amorphous Ga-Zn oxide (Ga:Zn = 1:1), Ga atom (bonded to 4 O; 3.79 Å from the defect) at an O vacancy holding one H (charge -1; as H on metal; the missing O was bonded to 2 Ga and 1 Zn; nearest metals Zn at 1.7 Å, Ga at 1.9 Å, Zn at 2.5 Å, Zn at 3.0 Å and Ga at 3.1 Å); DFT-r2SCAN (remark: not checked against measurements; a learned potential made the glass; metals trap two of the electrons; includes a lasting rearrangement of the glass; without the cell's charged background, about 0.2 eV higher per unit of positive charge; with the core hole its sign may differ); initial-state Ga 1s core-level binding energy shift relative to the Ga average in the defect-free film -0.06 eV; initial-state gallium 1s core-electron binding energy minus that of the same atom without the defect 0.20 eV
amorphous In-Ga oxide (In:Ga = 1:5), Ga atom (bonded to 4 O; 3.22 Å from the defect) at an O vacancy holding one H (charge +1; as H on metal; the missing O was bonded to 1 In and 2 Ga; nearest metals Ga at 1.6 Å, In at 2.3 Å, Ga at 2.7 Å, Ga at 2.9 Å and Ga at 3.2 Å); DFT-r2SCAN (remark: not checked against measurements; a learned potential made the glass; includes a lasting rearrangement of the glass; without the cell's charged background, about 0.2 eV higher per unit of positive charge; with the core hole its sign may differ); initial-state Ga 1s core-level binding energy shift relative to the Ga average in the defect-free film 0.56 eV; initial-state gallium 1s core-electron binding energy minus that of the same atom without the defect 0.42 eV
a-GaZnO (Ga:Zn = 1:5), Ga atom (bonded to 4 O; 3.79 Å from the defect) at an O vacancy holding two H (charge +2; as one H on metal and a hydroxyl; the missing O was bonded to 1 Ga and 3 Zn; nearest metals Ga at 1.7 Å, Zn at 2.1 Å, Zn at 2.1 Å, Zn at 2.3 Å and Zn at 3.4 Å); DFT-r2SCAN (remark: not checked against measurements; a learned potential made the glass; without the cell's charged background, about 0.2 eV higher per unit of positive charge; with the core hole its sign may differ); initial-state Ga 1s core-level binding energy shift relative to the Ga average in the defect-free film -0.12 eV; initial-state gallium 1s core-electron binding energy minus that of the same atom without the defect -0.04 eV
a-InGaO (In:Ga = 1:2), Ga atom (with a share of the trapped electrons; neighbours O at 1.78, 1.93 and 1.94 Å; nearest metal Ga at 2.39 Å; 2.5 Å from the defect) at an O vacancy holding one H (charge -1; as H on metal; the missing O was bonded to 3 Ga; nearest metals Ga at 1.9 Å, Ga at 2.2 Å, Ga at 2.5 Å, Ga at 2.5 Å and Ga at 2.9 Å); DFT-r2SCAN (remark: not checked against measurements; a learned potential made the glass; metals trap two of the electrons, and in HSE06 such forms are almost never as stable as charge +1; includes a lasting rearrangement of the glass; without the cell's charged background, about 0.2 eV higher per unit of positive charge; with the core hole its sign may differ); initial-state Ga 1s core-level binding energy shift relative to the Ga average in the defect-free film -0.46 eV; initial-state gallium 1s core-electron binding energy minus that of the same atom without the defect -0.26 eV
a-GaZnO (Ga:Zn = 5:1), Ga atom (bonded to 4 O and 1 H; to 5 O without the defect; 2.08 Å from the defect) at an O vacancy holding two H (charge +2; as one H on metal and a hydroxyl; the missing O was bonded to 2 Ga and 1 Zn; nearest metals Ga at 1.8 Å, Ga at 2.1 Å, Zn at 2.5 Å, Ga at 2.9 Å and Ga at 3.1 Å); DFT-r2SCAN (remark: not checked against measurements; a learned potential made the glass; without the cell's charged background, about 0.2 eV higher per unit of positive charge; with the core hole its sign may differ); initial-state Ga 1s core-level binding energy shift relative to the Ga average in the defect-free film 0.63 eV; initial-state gallium 1s core-electron binding energy minus that of the same atom without the defect 0.64 eV
non-crystalline InGaZnO₄, Ga atom (bonded to 4 O; 3.96 Å from the defect) at an O vacancy with one H 3.4 Å away (charge -1; as H on metal; the missing O was bonded to 3 In and 1 Ga; the metals nearest to the vacant site are Ga at 1.5 Å, Zn at 1.9 Å, Ga at 2.2 Å, Zn at 3.2 Å and Ga at 3.3 Å); DFT-r2SCAN (remark: not checked against measurements; a learned potential made the glass; metals trap two of the electrons, and in HSE06 such forms are almost never as stable as charge +1; without the cell's charged background, about 0.2 eV higher per unit of positive charge; with the core hole its sign may differ); initial-state Ga 1s core-level binding energy shift relative to the Ga average in the defect-free film -0.16 eV; initial-state gallium 1s core-electron binding energy minus that of the same atom without the defect 0.03 eV
amorphous In-Ga oxide (In:Ga = 2:1), Ga atom (bonded to 6 O; 3.48 Å from the defect) at an O vacancy holding one H (charge -1; as H on metal; the missing O was bonded to 2 In and 1 Ga; nearest metals Ga at 1.9 Å, In at 2.1 Å, In at 2.3 Å, In at 3.2 Å and Ga at 3.3 Å); DFT-r2SCAN (remark: not checked against measurements; a learned potential made the glass; metals trap two of the electrons, and in HSE06 such forms are almost never as stable as charge +1; without the cell's charged background, about 0.2 eV higher per unit of positive charge; with the core hole its sign may differ); initial-state Ga 1s core-level binding energy shift relative to the Ga average in the defect-free film -0.09 eV; initial-state gallium 1s core-electron binding energy minus that of the same atom without the defect 0.22 eV
amorphous oxide with a metal composition of In:Ga:Zn = 1:4:1, Ga atom (bonded to 5 O; to 4 O without the defect; 3.81 Å from the defect) at interstitial H (charge -1; as H on metal; nearest metals Ga at 1.6 Å, Zn at 1.8 Å, Ga at 2.8 Å, Ga at 2.9 Å and Ga at 3.0 Å); DFT-r2SCAN (remark: not checked against measurements; a learned potential made the glass; usually not the lowest form at this charge; without the cell's charged background, about 0.2 eV higher per unit of positive charge; with the core hole its sign may differ); initial-state Ga 1s core-level binding energy shift relative to the Ga average in the defect-free film 0.20 eV; initial-state gallium 1s core-electron binding energy minus that of the same atom without the defect -0.04 eV
a-GaZnO (Ga:Zn = 2:1), Ga atom (bonded to 4 O; 3.80 Å from the defect) at an O vacancy holding two H (charge 0; as two H on metals; the missing O was bonded to 2 Ga and 2 Zn; nearest metals Ga at 2.2 Å, Ga at 2.4 Å, Zn at 2.5 Å, Zn at 2.6 Å and Ga at 3.6 Å); DFT-r2SCAN (remark: not checked against measurements; a learned potential made the glass; with the core hole its sign may differ); initial-state Ga 1s core-level binding energy shift relative to the Ga average in the defect-free film -0.22 eV; initial-state gallium 1s core-electron binding energy minus that of the same atom without the defect 0.10 eV
amorphous In-Ga-Zn oxide (In:Ga:Zn = 1:2:1), Ga atom (bonded to 3 O; to 4 O without the defect; 2.86 Å from the defect) at interstitial H (charge -1; as a hydroxyl; nearest metals Zn at 2.5 Å, Zn at 2.5 Å, Ga at 2.6 Å, Ga at 2.6 Å and Ga at 2.9 Å); DFT-r2SCAN (remark: not checked against measurements; a learned potential made the glass; metals trap two of the electrons, and in HSE06 such forms are almost never as stable as charge +1; includes a lasting rearrangement of the glass; without the cell's charged background, about 0.2 eV higher per unit of positive charge; with the core hole its sign may differ); initial-state Ga 1s core-level binding energy shift relative to the Ga average in the defect-free film 0.14 eV; initial-state gallium 1s core-electron binding energy minus that of the same atom without the defect 0.30 eV
non-crystalline Ga₂O₃, Ga atom (bonded to 4 O; 3.37 Å from the defect) at an O vacancy with one H 2.3 Å away (charge -1; as H on metal; the missing O was bonded to 3 Ga; the metals nearest to the vacant site are Ga at 1.0 Å, Ga at 1.7 Å, Ga at 3.0 Å, Ga at 3.5 Å and Ga at 3.6 Å); DFT-r2SCAN (remark: not checked against measurements; a learned potential made the glass; metals trap two of the electrons; includes a lasting rearrangement of the glass; without the cell's charged background, about 0.2 eV higher per unit of positive charge; with the core hole its sign may differ); initial-state Ga 1s core-level binding energy shift relative to the Ga average in the defect-free film 0.23 eV; initial-state gallium 1s core-electron binding energy minus that of the same atom without the defect -0.10 eV
a-InGaO (In:Ga = 3:1), Ga atom (bonded to 4 O; 3.77 Å from the defect) at an O vacancy holding one H (charge +1; as H on metal; the missing O was bonded to 4 In; nearest metals In at 2.0 Å, In at 2.2 Å, In at 2.4 Å, In at 2.6 Å and In at 3.3 Å); DFT-r2SCAN (remark: not checked against measurements; a learned potential made the glass; without the cell's charged background, about 0.2 eV higher per unit of positive charge; with the core hole its sign may differ); initial-state Ga 1s core-level binding energy shift relative to the Ga average in the defect-free film -0.09 eV; initial-state gallium 1s core-electron binding energy minus that of the same atom without the defect 0.09 eV
amorphous oxide with a metal composition of In:Ga:Zn = 2:3:1, Ga atom (neighbours O at 1.84, 1.84 and 1.85 Å; H at 1.62 Å; nearest metal Ga at 3.11 Å; 1.62 Å from the defect) at an O vacancy holding one H (charge +1; as H on metal; the missing O was bonded to 1 In and 2 Ga; nearest metals Ga at 1.8 Å, In at 2.2 Å, Ga at 2.5 Å, Ga at 3.4 Å and Ga at 3.8 Å); DFT-r2SCAN (remark: not checked against measurements; a learned potential made the glass; without the cell's charged background, about 0.2 eV higher per unit of positive charge; with the core hole its sign may differ); initial-state Ga 1s core-level binding energy shift relative to the Ga average in the defect-free film -0.01 eV; initial-state gallium 1s core-electron binding energy minus that of the same atom without the defect 0.20 eV
amorphous oxide with a metal composition of In:Ga:Zn = 3:1:1, Ga atom (bonded to 4 O; 3.88 Å from the defect) at interstitial H (charge -1; as a hydroxyl; nearest metals Zn at 2.5 Å, Ga at 2.7 Å, In at 2.7 Å, Zn at 2.7 Å and In at 2.9 Å); DFT-r2SCAN (remark: not checked against measurements; a learned potential made the glass; it may ionize in a larger cell; metals trap two of the electrons, and in HSE06 such forms are almost never as stable as charge +1; without the cell's charged background, about 0.2 eV higher per unit of positive charge; with the core hole its sign may differ); initial-state Ga 1s core-level binding energy shift relative to the Ga average in the defect-free film 0.05 eV; initial-state gallium 1s core-electron binding energy minus that of the same atom without the defect -0.13 eV
amorphous oxide with a metal composition of In:Ga:Zn = 1:1:4, Ga atom (bonded to 4 O; to 5 O without the defect; 2.32 Å from the defect) at an O vacancy (charge +2; the missing O was bonded to 1 In, 1 Ga and 2 Zn; nearest metals Zn at 2.1 Å, Zn at 2.3 Å, Ga at 2.3 Å, In at 2.6 Å and Ga at 2.9 Å); DFT-r2SCAN (remark: not checked against measurements; a learned potential made the glass; without the cell's charged background, about 0.2 eV higher per unit of positive charge; with the core hole its sign may differ); initial-state Ga 1s core-level binding energy shift relative to the Ga average in the defect-free film 0.56 eV; initial-state gallium 1s core-electron binding energy minus that of the same atom without the defect 0.30 eV
amorphous oxide with a metal composition of In:Ga:Zn = 3:1:2, Ga atom (bonded to 4 O; 3.66 Å from the defect) at an O vacancy holding two H (charge +2; as one H on metal and a hydroxyl; the missing O was bonded to 1 In and 2 Zn; nearest metals Zn at 1.9 Å, Zn at 2.0 Å, In at 2.1 Å, In at 3.3 Å and Ga at 3.4 Å); DFT-r2SCAN (remark: not checked against measurements; a learned potential made the glass; without the cell's charged background, about 0.2 eV higher per unit of positive charge; with the core hole its sign may differ); initial-state Ga 1s core-level binding energy shift relative to the Ga average in the defect-free film 0.43 eV; initial-state gallium 1s core-electron binding energy minus that of the same atom without the defect 0.02 eV
amorphous In-Ga-Zn oxide (In:Ga:Zn = 3:2:1), Ga atom (neighbours O at 1.84, 1.86, 1.93, 2.08 and 2.09 Å; nearest metal Ga at 2.99 Å), defect-free, quenched sample 8; DFT-r2SCAN (remark: not checked against measurements; a learned potential made the glass); initial-state Ga 1s core-level binding energy shift relative to the Ga average in the defect-free film -0.08 eV
amorphous oxide with a metal composition of In:Ga:Zn = 2:1:3, Ga atom (bonded to 4 O; 3.67 Å from the defect) at an O vacancy holding one H (charge +1; as H on metal; the missing O was bonded to 2 In and 2 Zn; nearest metals Zn at 2.0 Å, In at 2.3 Å, In at 2.3 Å, Zn at 3.0 Å and Zn at 3.1 Å); DFT-r2SCAN (remark: not checked against measurements; a learned potential made the glass; without the cell's charged background, about 0.2 eV higher per unit of positive charge; with the core hole its sign may differ); initial-state Ga 1s core-level binding energy shift relative to the Ga average in the defect-free film -0.02 eV; initial-state gallium 1s core-electron binding energy minus that of the same atom without the defect 0.08 eV
a-GaZnO (Ga:Zn = 1:2), Ga atom (bonded to 5 O; 3.68 Å from the defect) at interstitial H (charge +1; as a hydroxyl; nearest metals Zn at 2.3 Å, Zn at 2.5 Å, Ga at 2.6 Å, Zn at 2.8 Å and Ga at 2.9 Å); DFT-r2SCAN (remark: not checked against measurements; a learned potential made the glass; includes a lasting rearrangement of the glass; without the cell's charged background, about 0.2 eV higher per unit of positive charge; with the core hole its sign may differ); initial-state Ga 1s core-level binding energy shift relative to the Ga average in the defect-free film 0.25 eV; initial-state gallium 1s core-electron binding energy minus that of the same atom without the defect 0.41 eV